First-principles data

crystal, space group, system, functional, remark, result
SrWO4, Cmc21, "(110) surface, 7.5 Å film", BEEF-vdW, -, ionisation energy 6.1 eV
LiBiZr2O6, R3, "F substituting for O (site 2 of 2), 16.7% F", r²SCAN, -, "length of lattice vector a 5.721 Å; lattice parameter c 13.95 Å; ⟨d_NN⟩ (dopant site, 4-fold coordination) 2.426 Å; relative change in mean atomic volume -0.535 %"
Cr2Ti2CN3, "R-3m, rhombohedral", "neutral Cr monovacancy, 32-atom cell, from the pure elements", GGA-PBEsol, doubtful, formation energy E_f 1.6 eV
W6V5Ti(001) slab, "Immm, orthorhombic", 19.5 Å film, HSE, doubtful: it includes the strain energy of another functional's geometry, specific surface energy 3.2 J m⁻²
Ga5Co2Ba(010) slab, "Immm, orthorhombic", 13.7 Å film, r²SCAN, -, mean density of states in a window of roughly ±0.2 eV centred on E_F 0.505 states/eV per atom
InBi3Se6, "P2_1/m, monoclinic", -, r2SCAN+D4, doubtful: it includes the strain energy of another functional's geometry, E_f -0.4 eV per atom
Pt2W, -, "(010) surface slab, about 8 Å thick, with Au for the outermost Pt", MS0, -, computed bandgap 0.0 eV
In4P3As, P3m1, "neutral In interstitial, 32-atom cell", r²SCAN, "doubtful: the cell, or its vacuum, may be too small for this result", greatest distance moved by any host atom 0.303 Å
Cu2InAlS2Se2, P1, "Pb substituting for In, 1 in 4", WC, doubtful: it includes the strain energy of another functional's geometry, substitution energy E_sub 1.2 eV
FeCo3Ga4, P4/mmm, "Si substituting for Ga (next to 4 Co and 4 Fe), 1 in 16", GGA-PBEsol, -, mean density of states in a window of roughly ±0.4 eV centred on E_F 0.654 states/eV per atom; total magnetic moment per cell 0.000 Bohr magnetons; largest atomic spin magnetic moment 0.000 Bohr magnetons
Ga2In3As2Sb3, "C2, monoclinic", "Ge replacing As (next to 4 In), 1 in 6", HSE, -, substitution energy E_sub 1.3 eV
GaPdRu2Sc4(11-20) slab, "R-3m, rhombohedral", 4.5 Å film, HSE, -, computed bandgap 0.0 eV
CrRh2, P63/mmc, "(10-10) surface, 6.9 Å film", r²SCAN, doubtful, E_vac − E_F 4.5 eV
Sn4NiPd(101) slab, "P4/mmm, tetragonal", 11.0 Å film, r²SCAN, -, average nearest-neighbor distance 2.678 Å; separation of the film's two opposite outermost atomic planes 9.199 Å; shortest interatomic contact 2.593 Å
Sn2Ag2Mg2Sr(10-10) slab, "R-3m, rhombohedral", 5.4 Å film, HSE, -, mean density of states in a window of roughly ±0.2 eV centred on E_F 0.300 states/eV per atom
AlInS2, "Ima2, orthorhombic", "Ge replacing Al, 1 in 8", HSEsol, -, computed energy separation between the highest filled and lowest empty states 0.520 eV; total magnetic moment per cell 0.999 Bohr magnetons; largest atomic spin magnetic moment 0.182 Bohr magnetons
CuIr, "C2/m, monoclinic", -, r²SCAN, -, length of lattice vector a 13.61 Å; lattice parameter b 2.694 Å; lattice parameter c 4.529 Å; ρ 16.20 g cm⁻³; average nearest-neighbor distance 2.551 Å; interaxial angle β in the conventional cell 108.6 °
Pb3Se2Te(110) slab, "P2/m, monoclinic", 3.8 Å film, mBEEF, doubtful: it includes the strain energy of another functional's geometry, specific surface energy 0.4 J m⁻²
Ti6NO, "R-3, rhombohedral", "neutral Ti monovacancy, 32-atom cell", r²SCAN, -, mean density of states in a window of roughly ±0.4 eV centred on E_F 0.737 states/eV per atom
In3MgSr8Ba4, "I4mm, tetragonal", -, PET-OMat-S (machine-learned potential), -, bulk modulus 14 GPa
La2ScPt3Si4, P-4m2, "neutral Pt-on-Si antisite (site 2 of 3), 30-atom cell", r²SCAN, -, mean outward relaxation of the nearest neighbours around the defect 0.200 Å; greatest distance moved by any host atom 0.202 Å
Sr3Si2As4, C2/c, "(001) surface, 12.4 Å film", HSE, -, computed smallest direct gap 1.765 eV
HfGe2, P6222, -, r²SCAN, -, mean density of states in a window of roughly ±0.2 eV centred on E_F 0.340 states/eV per atom
B2 AlPd, "Pm-3m, cubic", "Cd replacing Pd, 1 in 16", r²SCAN, -, "length of lattice vector a 3.066 Å; ⟨d_NN⟩ (dopant site, 8-fold coordination) 2.758 Å; relative change in mean atomic volume 1.447 %"
PtNiCo2B4, "Cm, monoclinic", -, r²SCAN, doubtful: the cell and its end members may not have kept one structure, excess enthalpy over a mechanical mixture of C2/m CoNiB2 and C2/m CoPtB2 13.10 meV per atom
Ga2CuPd4Sc, "P4/mmm, tetragonal", "neutral Cu monovacancy, 32-atom cell, from the pure elements", r²SCAN, -, formation energy E_f 0.6 eV
AuCu3Ni2Pt6Co4, "P1, triclinic", -, GGA-PBEsol, -, mean density of states in a window of roughly ±0.4 eV centred on E_F 0.915 states/eV per atom; DOS spin polarization near E_F -51.58 %; largest atomic spin magnetic moment 1.907 Bohr magnetons; excess enthalpy over a mechanical mixture of C2/m Co2Pt3NiCu2 and C2/m Co2Pt3NiAu2 1.031 meV per atom
Al2In3PSb4(11-20) slab, "R3m, rhombohedral", 4.4 Å film, r²SCAN, -, specific surface energy 0.4 J m⁻²
SnFe3C, "Pm-3m, cubic", "In replacing Sn, 1 in 8", GGA-PBEsol, doubtful, total magnetic moment per cell 0.937 Bohr magnetons
ferroferric oxide, "I4_1/amd, tetragonal", "Re replacing Fe (6-fold site), 1 in 12", r²SCAN, doubtful, "length of lattice vector a 5.992 Å; lattice parameter c 8.482 Å; ⟨d_NN⟩ (dopant site, 6-fold coordination) 2.000 Å; relative change in mean atomic volume 0.917 %"
Ru5TiSi4(110) slab, "P4/mmm, tetragonal", 6.2 Å film, GGA-PBEsol, -, E_vac − E_F 4.9 eV
Ge6Si5C, "Pmm2, orthorhombic", "Al replacing Si (site 2 of 5), 1 in 20", r²SCAN, -, substitution energy E_sub -0.4 eV